Calculated properties

r²SCAN predicts that an O atom (bonded to 1 In, 1 Ga and 1 Zn; 3.20 Å from the defect) at an O vacancy (charge 0; the missing O was bonded to 1 Ga and 2 Zn; nearest metals Zn at 1.4 Å, Zn at 1.6 Å, Ga at 1.6 Å, Zn at 3.5 Å and Ga at 3.6 Å) in InGaZnO4 (amorphous, low density, 5.24 g/cm³) (remark: such values missed their lab check; a learned potential made the glass) has a nuclear quadrupole coupling constant C_Q of ¹⁷O of 5.26 MHz and an asymmetry parameter η of the electric field gradient tensor of 0.58.